First-principles data

| formula | system | functional | remark | result |
|---|---|---|---|---|
| aniline adsorbed on bare TiN(100) | undissociated, 0.86 molecules/nm² | r²SCAN+rVV10 | this method missed its lab check | adsorption energy (negative if bound) -1.35 eV |
| pyridine adsorbed on fluorinated wurtzite ZnO(10-10), with 11.9 F per nm² | undissociated, 0.75 molecules/nm² | ωB97M-V//r²SCAN+rVV10 | not checked against measurements; the surface is metastable, as it has a lower form; a bond of the surface opens | adsorption energy (negative if bound) -1.53 eV |
| CpH(ads) on Ir(111) | - | RPBE//rev-vdW-DF2 | the same calculation in rev-vdW-DF2 missed its lab check | adsorption energy (negative if bound) -0.99 eV; formation energy (against CH4(g) and H2(g)) 5.51 eV |
| NH3 on Ru(0001) with 5.9 preadsorbed NH per nm² | slab cell with a surface area of 1.02 nm² | r²SCAN+rVV10//rev-vdW-DF2 | the same calculation in rev-vdW-DF2 missed its lab check on clean surfaces | adsorption energy (negative if bound) -1.08 eV; change in adsorption energy from the clean surface (positive if weaker) 0.23 eV |
| CH3OH adsorbed on Rh(111) precovered with 6.0 CO per nm² | 1.01 nm² cell | rev-vdW-DF2 | this method missed its lab check on clean surfaces | adsorption energy (negative if bound) -1.09 eV; change in adsorption energy from the clean surface (positive if weaker) -0.43 eV |
| 1,3-dimethylimidazol-2-ylidene adsorbed on Si(100)-(2×1), with one H on each dimer atom | coverage 0.85 per nm², intact | rev-vdW-DF2//r²SCAN+rVV10 | not checked against measurements | adsorption energy (negative if bound) -0.39 eV |
| SiMe2(NMe2)2 adsorbed on bare α-Al2O3(0001) | undissociated, 0.73 molecules/nm² | HSE06-D3//r²SCAN+rVV10 | not checked against measurements; at best metastable, as a reacted form is lower in r2SCAN+rVV10 | adsorption energy (negative if bound) -2.74 eV |
| GaMe3 adsorbed on fluorinated monoclinic ZrO2(-111), with 18.0 F per nm² | undissociated, 0.75 molecules/nm² | rev-vdW-DF2//r²SCAN+rVV10 | not checked against measurements; the surface is metastable, as it has a lower form; a bond of the surface opens | adsorption energy (negative if bound) -0.65 eV |
| Sn(NMe2)4 adsorbed on a free monolayer of MoS2 | undissociated, 0.72 molecules/nm² | rev-vdW-DF2//r²SCAN+rVV10 | not checked against measurements | adsorption energy (negative if bound) -0.72 eV |
| pyridine adsorbed on bare hexagonal La2O3(0001) | undissociated, 0.83 molecules/nm² | r²SCAN+rVV10 | - | adsorption energy (negative if bound) -0.85 eV |
| atomic O adsorbed on β-Si3N4(0001) with 6.0 Cl and 6.0 NH per nm² | adsorbate surface density 0.67 × 10¹⁸ m⁻² | HSE06-D3//r²SCAN+rVV10 | not checked against measurements; at best metastable, as a reacted form is lower in r2SCAN+rVV10; a bond of the surface opens | adsorption energy (negative if bound) -2.07 eV; adsorption energy (against half a free O2 molecule) 0.64 eV |
| Zr(NEtMe)4 adsorbed on bare Co(0001) | coverage 0.68 per nm², intact | rev-vdW-DF2 | the same calculation in r2SCAN+rVV10 missed its lab check | adsorption energy (negative if bound) -2.12 eV |
| SiCl4 adsorbed on bare MgO(100) | coverage 0.71 per nm², intact | ωB97M-V//r²SCAN+rVV10 | not checked against measurements; a bond of the surface opens | adsorption energy (negative if bound) -1.61 eV |
| WBr4 adsorbed on W(110) | - | r²SCAN+rVV10//rev-vdW-DF2 | the same calculation in rev-vdW-DF2 missed its lab check; some starts fell apart, so it may be short-lived | adsorption energy (negative if bound) -6.17 eV; formation energy (against W(s), HBr(g) and H2(g)) -6.56 eV |
| additional CO on Mo(110) already covered with 12.5 CO/nm² | slab cell with a surface area of 1.12 nm² | rev-vdW-DF2 | this method missed its lab check on clean surfaces | adsorption energy (negative if bound) -1.13 eV; change in adsorption energy from the clean surface (positive if weaker) 0.84 eV |
| CF2 on the chlorinated monoclinic HfO2 (-111) surface (Cl: 2.3 terminal, 6.9 bridging per nm²) | undissociated, 0.76 molecules/nm² | r²SCAN+rVV10 | not checked against measurements; at best metastable, as a reacted form is lower in r2SCAN+rVV10 | adsorption energy (negative if bound) -0.45 eV |
| H2O adsorbed on fluorinated β-Ga2O3(010) with 2.9 terminal and 8.7 bridging F per nm² | undissociated, 0.73 molecules/nm² | rev-vdW-DF2//r²SCAN+rVV10 | not checked against measurements; the surface is metastable, as it has a lower form | adsorption energy (negative if bound) -1.48 eV |
| ClF3 on alpha-cristobalite SiO2(101) bearing 4.9 surface Si-CH3 groups per nm² | undissociated, 0.61 molecules/nm² | r²SCAN+rVV10 | not checked against measurements; at best metastable, as a reacted form is lower in r2SCAN+rVV10 | adsorption energy (negative if bound) -0.47 eV |
| tBuCOOH adsorbed on amorphous Si2N2O with 1.7 NH2, 3.4 OH and 3.4 NH per nm² | undissociated, 0.85 molecules/nm² | HSE06-D3//r²SCAN+rVV10 | not checked against measurements; one small patch, and a learned potential made the glass; the surface is metastable, as it has a lower form | adsorption energy (negative if bound) -1.14 eV |
| acetic acid adsorbed on a free monolayer of h-BN | coverage 0.74 per nm², intact | rev-vdW-DF2//r²SCAN+rVV10 | not checked against measurements | adsorption energy (negative if bound) -0.28 eV |
| EtCOOH adsorbed on bare CoSi2(111), ending in a Si-Co-Si trilayer | undissociated, 0.91 molecules/nm² | r²SCAN+rVV10 | not checked against measurements; at best metastable, as a reacted form is lower in r2SCAN+rVV10 | adsorption energy (negative if bound) -1.10 eV |
| atomic H adsorbed on bare Ge(111), with adatoms and rest atoms (2×2) | adsorbate surface density 0.60 × 10¹⁸ m⁻² | rev-vdW-DF2//r²SCAN+rVV10 | the same calculation in r2SCAN+rVV10 missed its lab check; the gap nearly closes, so it's sensitive to the cell and method | adsorption energy (negative if bound) -2.55 eV; adsorption energy (against half a free H2 molecule) -0.12 eV |
| SiMe3(OMe) adsorbed on bare RuO2(110) | coverage 0.85 per nm², intact | r²SCAN+rVV10 | this method missed its lab check; the slab's magnetism is unchecked; the slab's magnetism is probably much exaggerated; at best metastable, as a reacted form is lower in r2SCAN+rVV10 | adsorption energy (negative if bound) -2.03 eV |
| Al(CH3CH(CH2)CH3)2F(ads) on Al3Ta(110) (Al termination) | - | RPBE//rev-vdW-DF2 | the same calculation in rev-vdW-DF2 missed its lab check | adsorption energy (negative if bound) -0.49 eV; formation energy (against Al(s), CH4(g), HF(g) and H2(g)) 4.54 eV |